First-principles data

[GGA-PBEsol] Sc3NiCu2 (Cmmm), +1.5% biaxial strain in the (001) plane (remark: without LO-TO splitting): highest optical phonon frequency at Γ = 232 cm⁻¹
[GGA-PBEsol] barium yttrium zinc germanide (BaYZn₂Ge₂) (No. 164) (remark: doubtful): c-axis resistivity–mean free path product = 37.77 10⁻¹⁶ Ω m²
[r2SCAN meta-GGA] CdAgNaGeSe₄ (No. 82): crystallographic density D_x = 4.778 g/cm3, mean nearest-neighbor separation = 2.505 Å, a-axis lattice constant = 6.448 Å, unit cell dimension c = 10.56 Å, average distance between Na and its 4 nearest neighbours = 2.898 Å, average distance between Ag and its 4 nearest neighbours = 2.659 Å
[MACE-MPA-0 (machine-learned potential)] HgCd₃S₂Te₂ (No. 156): polycrystalline shear modulus in the Voigt-Reuss-Hill approximation = 13.26 GPa, E_VRH = 35.72 GPa, elastic tensor component C11 = 56.76 GPa, elastic tensor component C12 = 31.21 GPa, elastic tensor component C13 = 27.06 GPa, elastic tensor component C33 = 65.38 GPa